Simulation summary

DD-r2SCAN run on α-quartz silicon(IV) oxide in No. 154, P-Mg pair (P_{Si}–Mg_{Si}), net spin 0 μB at charge +1 and 1 μB at charge 0, in a metastable form at charge 0 (remark: it has rearranged away from the named sites; a lower electronic state was found; such values missed their lab check) finished: relaxation energy (charge +1, from the geometry of charge 0) = 3.68 eV, relaxation energy (charge 0, from the geometry of charge +1) = 6.22 eV
r2SCAN on HSE06 geometries run on monoclinic HfO2 in P21/c, Ca on Hf's site next to interstitial Li, charge 0, spin 1/2, about C1 symmetry, nucleus: O with 2 Hf at 2.07 to 2.12 Å, 1 O at 2.29 Å and 1 Ca at 2.36 Å, with the most spin (remark: this charge is never the stable one) finished: quadrupole coupling eQVzz/h of ¹⁷O = -8.97 MHz, net spin on the atom (in its Voronoi cell) = 0.528 electrons
DFT-r2SCAN run on baddeleyite (zirconium(IV) oxide), Si-Al pair (Si_{Zr}–Al_{Zr}), charge -1, C1 symmetry, atom: the defect's Al, with 6 O as neighbours finished: single-atom (Einstein) wavenumber (stiffest axis, with all other atoms held) = 420 cm-1, single-atom (Einstein) wavenumber (middle axis, with all other atoms held) = 372 cm-1, single-atom (Einstein) wavenumber (softest axis, with all other atoms held) = 342 cm-1
HSE06 on r2SCAN geometries run on amorphous In-Ga-Zn oxide (In:Ga:Zn = 2:3:1), O atom (bonded to 3 In and 1 Zn; 2.73 Å from the defect) at an O vacancy with one H 6.0 Å away (charge -1; as H on metal; the missing O was bonded to 1 In and 2 Ga; the metals nearest to the vacant site are In at 2.0 Å, Zn at 2.3 Å, Ga at 2.5 Å, Ga at 3.0 Å and In at 3.1 Å) (remark: such values missed their lab check; a learned potential made the glass; it may ionize in a larger cell; metals trap two of the electrons, and in HSE06 such forms are almost never as stable as charge +1) finished: quadrupole coupling C_Q of ¹⁷O = -2.04 MHz
a collision-limit estimate on CCSD(T)//PBE0-D3(BJ) run on gas-phase reaction InMe2(O2CH) → InMe2 + O2CH (remark: not checked against measurements; a large T1 diagnostic; the program warned about an electronic state) finished: log10 of an upper bound on the high-pressure rate constant in s⁻¹ (200 °C) = -31.6, log10 of an upper bound on the high-pressure rate constant in s⁻¹ (300 °C) = -22.7, log10 of an upper bound on the high-pressure rate constant in s⁻¹ (400 °C) = -16.4
RPBE-D3//r2SCAN+rVV10 run on SiH3(NiPr2) on the clean wurtzite ZnO(10-10) surface, coverage 0.75 per nm², reacted: split into SiC6H16N (on O and Zn) and H (on Zn), 1 Si-H bond opened (remark: not checked against measurements; other products may be lower) finished: reactive adsorption energy from the gas (negative if exothermic) = -2.57 eV
DFT-HSE06 run on diamond cubic elemental silicon, Pt-In pair (Pt_{Si}–In_{Si}), charge 0, spin 1/2, about Cs symmetry, nucleus: Pt with 3 Si at 2.32 to 2.34 Å and 1 In at 2.63 Å, part of the defect, 2.34 Å from the atom with the most spin (remark: transition-metal guests' couplings missed their lab check; much of the isotropic part may be the PAW potential's error; the orbital term is left out, and may be large) finished: isotropic ¹⁹⁵Pt hyperfine coupling a = -303 MHz
DFT-r2SCAN run on wurtzite Al0.67Sc0.33N with Mg on 4.17% of the cation sites and Si on 4.17% of the cation sites, stress-free, one quasi-random Al28Sc16Si2Mg2N48 cell, uniform polarization reversal through the layered hexagonal structure (remark: not checked against measurements) finished: switching barrier = 92.1 meV per formula unit, energy of the reversed state relative to the start, with the dopants left in place = 3.4 meV per formula unit, spontaneous polarization (half the charge switched along c) = 112.4 μC/cm²
DFT-r2SCAN run on polar orthorhombic (Pca21) ZrO2 with Ga on 6.25% of the cation sites and compensating vacancies on 1.56% of the O sites, clamped to the polar phase's (111) plane at 0% biaxial strain, in its own lowest orientation, one quasi-random Zr30Ga2O63 cell (remark: not checked against measurements) finished: energy relative to the polar Pca21 film = 0.0 meV per formula unit
DFT-r2SCAN run on a-InGaZnO (In:Ga:Zn = 2:1:2), O atom (bonded to 1 Ga and 2 Zn at 1.86 to 1.94 Å), defect-free, quenched sample 5 (remark: such values missed their lab check; a learned potential made the glass) finished: quadrupole coupling C_Q of ¹⁷O = 4.05 MHz, field-gradient asymmetry η = 0.15
PBEsol ΔSCF on r2SCAN+rVV10 geometries run on hydroxylated α-Al2O3(0001), with 15.3 bridging OH per nm², O atom (in a molecule with no bond to the surface; bonded to H and P; donating an H bond to O; one of 2 alike) of intact adsorbed BuPO3H2, coverage 0.73 per nm² (remark: its lab check passed, but had no case like this) finished: core-level O 1s binding energy (from the vacuum level of the adsorbate-free surface, calibrated to one measured line) = 536.70 eV, core-level O 1s binding-energy shift (relative to the substrate's own line) = 2.36 eV
rev-vdW-DF2 run on Hf(CH3NCH2)(N(CH3)2)2Cp adsorbed on Si-terminated HfSi(210) (axes b < c < a) (remark: this method missed its lab check) finished: formation energy (against Hf(s), CH4(g), NH3(g) and H2(g)) = 7.28 eV
DFT-r2SCAN run on diamond-cubic Ge in Fd-3m, B on Ge's site next to Sb on Ge's site, at the measured lattice, charge 0, C3v symmetry, local vibrational mode: the 2nd highest of 2, mainly a stretch of Sb-B finished: isotope shift of the harmonic wavenumber (¹⁰B in place of ¹¹B at the defect's B) = 22.8 cm-1
r2SCAN with a full core hole run on amorphous InZnO_x (In/Zn = 1/2), random O atom, defect-free (remark: such values missed their lab check; a learned potential made the glass) finished: onset of the O K-edge absorption (where the cross-section reaches 0.25 Mb, with 1 eV broadening, calibrated to ZnO's measured peak, mean over the 6 sites where it's bonded to 3 In and 1 Zn) = 531.66 eV, onset of the O K-edge absorption (where the cross-section reaches 0.25 Mb, with 1 eV broadening, calibrated to ZnO's measured peak, mean over the 19 sites where it's bonded to 1 In and 3 Zn) = 531.91 eV, onset of the O K-edge absorption (where the cross-section reaches 0.25 Mb, with 1 eV broadening, calibrated to ZnO's measured peak, mean over the 3 sites where it's bonded to 4 Zn) = 532.23 eV, centroid of the O K-edge absorption (over 528 to 548 eV, with 1 eV broadening, calibrated to ZnO's measured peak, mean over 56 sites) = 538.40 eV, centroid of the O K-edge absorption (over 528 to 548 eV, with 1 eV broadening, calibrated to ZnO's measured peak, lowest of 56 sites) = 537.83 eV, centroid of the O K-edge absorption (over 528 to 548 eV, with 1 eV broadening, calibrated to ZnO's measured peak, highest of 56 sites) = 538.89 eV
r2SCAN+rVV10 run on an O vacancy near the interface of amorphous SiO2 on monolayer MoS2, 8.0 Å into the amorphous SiO2 from interface 1, total charge 0, reaction: Si-Si + H2 → Si-H + H-Si (remark: one path at one site in one model; may include a change elsewhere in the stack; not checked against measurements) finished: forward barrier = 2.11 eV, reverse barrier = 3.03 eV, reaction energy (final less initial state) = -0.92 eV
HSE06 on r2SCAN geometries run on amorphous InZnO_x (In/Zn = 1/5), Zn atom (bonded to 4 O; 3.78 Å from the defect) at an O vacancy (charge +2; the missing O was bonded to 1 In and 3 Zn; nearest metals Zn at 2.0 Å, Zn at 2.2 Å, Zn at 2.5 Å, In at 2.6 Å and In at 3.3 Å) (remark: such values missed their lab check; a learned potential made the glass; the sign means little, as η is near 1) finished: quadrupole coupling C_Q of ⁶⁷Zn = -20.3 MHz
DLPNO-CCSD(T)/CBS//B3LYP-D4 plus ωB97M-V/SMD solvation run on the aqueous oxidation of the Si-Si bond of SiF3-SiH2CH3 (a cluster model of carbon-doped silicon) by HO2⁻, 3 further explicit waters, etchant at 1 mol/L, an alternative to the lowest path found, multistep oxidation (remark: this method missed its lab check; rough, as a constrained structure stands in for a saddle) finished: Gibbs energy barrier at 25 °C (largest rise from the reactants or any minimum reached first) = 81.1 kJ/mol
r2SCAN molecular dynamics run on pristine Mo(110), one impact of a neutral 50 eV Ar atom, incident at 75° from the normal, on a line that passes 1.79 Å from Mo at the top and 1.24 Å from Mo at the top, slab at 0 K, depths below the host's highest atom, negative above it (remark: one trajectory, not a mean) finished: gain in potential energy (at 25.9 fs) = 0.05 eV, gain in potential energy (at 30.1 fs) = 0.13 eV, gain in potential energy (at 61.4 fs) = 2.96 eV, gain in potential energy (at 94 fs) = 1.56 eV, gain in potential energy (at 128 fs) = 0.77 eV, gain in potential energy (at 161.9 fs) = 0.56 eV
DFT-r2SCAN run on a-InGaZnO (In:Ga:Zn = 3:1:2), O atom (bonded to 4 In and 1 Zn; to 3 In and 1 Zn without the defect; 3.10 Å from the defect) at an O vacancy holding two H (charge +2; as one H on metal and a hydroxyl; the missing O was bonded to 4 In; nearest metals In at 2.1 Å, In at 2.3 Å, In at 2.3 Å, In at 2.6 Å and Ga at 3.5 Å) (remark: not checked against measurements; a learned potential made the glass; without the cell's charged background, about 0.2 eV higher per unit of positive charge; with the core hole its sign may differ) finished: initial-state O 1s binding-energy shift (relative to its element's mean in the defect-free film) = 0.00 eV, initial-state O 1s binding-energy shift (relative to the same atom without the defect) = 0.15 eV
RPBE on r2SCAN+rVV10 geometries run on parallel-plate capacitor of wurtzite-type ZnO(0001) with both Ag(111) plates grounded, 8 cation planes thick, fcc Ag strained to fit the film, abrupt single-domain model (remark: not checked against measurements; sensitive to the k-mesh; a band edge is near the Fermi level in r2SCAN+rVV10, so carriers may spill into the film) finished: out-of-plane electric field in the film (negative if it opposes the polarization) = -1.7 MV/cm
ωB97M-V//ωB97X-D3(BJ) run on the gas-phase dissociation RuH(hfac)(CO)2⁺ → Ru(hfac)(CO)2⁺ + H, hfac: hexafluoroacetylacetonato (remark: not checked against measurements) finished: dissociation energy at 0 K = 2.22 eV
ωB97M-V/C-PCM//B3LYP-D4 run on aqueous cleavage of the Si-O bond of Si(OSi(OH)3)2F-OSi(OH)3 (a cluster model of SiO2) by OH⁻, 3 further explicit waters, etchant at 1 mol/L, associative path (remark: this method missed its lab check) finished: Gibbs energy of the first intermediate relative to the separated reactants (adduct, 25 °C) = -1.0 kJ/mol, Gibbs energy of the second intermediate relative to the separated reactants (adduct, 25 °C) = -47.9 kJ/mol, Gibbs energy of the third transition state relative to the separated reactants (Si-O breaks, 25 °C) = -16.6 kJ/mol
r2SCAN+rVV10 run on shorted Hf0.5Zr0.5O2-based FeCAP (Pca21 phase, (111) orientation) with Pt(111) electrodes, 6 cation planes thick, ordered alloy, fcc Pt strained to fit the film, abrupt single-domain model, polarization counted from cubic fluorite, with W in place of all the outermost cations and 1 O added for each outermost cation at its top interface, polarized away from the top interface (remark: not checked against measurements; an electrode reconstructed; the film became distorted at an interface) finished: out-of-plane polarization in the film's middle as a share of the bulk's = 101 %
rev-vdW-DF2 run on I2 on Si-terminated MnP-type RhSi(011) (cell axes b < a < c) pre-covered with 17.7 F/nm², 1.58 nm² cell (remark: this method missed its lab check on clean surfaces; the surface itself rearranges; an adsorbed state may be short-lived; only a state on top of the layer, and a chemisorbed one may have been missed; the layer has a lower arrangement that the search missed; may include a further rebuilding of the surface) finished: adsorption energy (negative if bound) = -0.38 eV
r2SCAN with HSE06 band edges run on Al7GaN8 in No. 8, Re on the Ga site, an ordered alloy (remark: a charge may not be stable) finished: highest stable charge = 4 e
DFT-PBEsol run on polar orthorhombic (Pca21) HfO2 with S on 6.25% of the anion sites, stress-free, Hf32O60S4 cell, single domain, axis 1 the long one and 3 along the polarization as counted from fluorite (remark: not checked against measurements) finished: elastic constant C44 = 55 GPa, elastic constant C55 = 89 GPa, elastic constant C66 = 122 GPa
DFT-HSE06 run on monoclinic gallium sesquioxide, O-Hf pair (O_{i}–Hf_{Ga}), in its lowest form at each charge (remark: the pair may not be bound; the supercell may bias an open shell's anisotropy; not checked against measurements) finished: lowest principal value of the elastic dipole (positive if it expands the crystal) (charge +2, Fermi level at the valence band top) = 13.8 eV, middle principal value of the elastic dipole (positive if it expands the crystal) (charge +2, Fermi level at the valence band top) = 18.8 eV, highest principal value of the elastic dipole (positive if it expands the crystal) (charge +2, Fermi level at the valence band top) = 22.2 eV
DFT-r2SCAN run on indium monophosphide (InP) in No. 216, ordered alloy with Te substituting for 1 of 8 P atoms, neutral In8P7Te cell of symmetry F-43m finished: mean lattice constant a (of the host's cell) = 6.020 Å
LAK on r2SCAN geometries run on amorphous In-Ga-Zn oxide (In:Ga:Zn = 1:4:1), Ga atom (bonded to 4 O; 3.49 Å from the defect) at an O vacancy holding one H (charge -1; as H on metal; the missing O was bonded to 1 In and 2 Ga; nearest metals In at 1.8 Å, Ga at 1.8 Å, Ga at 2.4 Å, Ga at 3.2 Å and Ga at 3.3 Å) (remark: such values missed their lab check; a learned potential made the glass; metals trap two of the electrons, and in HSE06 such forms are almost never as stable as charge +1) finished: quadrupole coupling C_Q of ⁷¹Ga = 14.5 MHz
r2SCAN+rVV10 run on pristine Re(0001) surface, reaction ZnEt2 → ZnEt* + Et* (dissociative adsorption), 1.05 nm² cell finished: zero-point correction to the reaction energy (from the separated reactants to the product) = -0.04 eV
rev-vdW-DF2 on r2SCAN+rVV10 geometries run on amorphous GeS2, reaction S-S + HCl → S-Cl + H-S of one molecule with one S-S bond, lowest found in a search over such bonds (remark: the same calculation in r2SCAN+rVV10 missed its lab check on reaction energies; a learned potential made the glass) finished: reaction energy (from the free gas and the empty glass, negative if favourable) = -0.24 eV
r2SCAN ΔSCF on r2SCAN+rVV10 geometries run on bare Cu(111), surface Cu atom (bonded to 9 Cu, and to Al of the adsorbate; 0.1 Å above the adsorbate-free surface's top heavy atom) beside the adsorbed product of the step AlMe2(OiPr) → AlMe(OiPr)* + Me*, coverage 1.14 per nm² (remark: its lab check passed, but had no case like this; the product may have lower forms) finished: core-level Cu 2p3/2 binding energy (from the Fermi level, calibrated to one measured line) = 932.56 eV, core-level Cu 2p3/2 binding-energy shift (relative to the substrate's own line) = -0.24 eV, initial-state part of the Cu 2p3/2 shift (relative to the substrate's own line) = -0.29 eV, final-state (screening) part of the Cu 2p3/2 shift (relative to the substrate's own line) = 0.05 eV